Bi5SbTe9, two-dimensional (2D) nanosheet
functional: DFT-HSE06
theoretical band gap: 1.21 eV